Calculated properties

TlMnTc2O8 in C2/m, No. 12 by DFT (r2SCAN) => volume per atom 17 Å^3/atom
Ni2MnO2(BO3) in Pbam, No. 55 by r2SCAN+U => volume per atom 9 Å^3/atom
RbSr2CoO4 in Cmcm by r2SCAN+U => volume per atom 17 Å^3/atom
MgZr2 in I4/mmm by DFT (r2SCAN) => volume per atom 23 Å^3/atom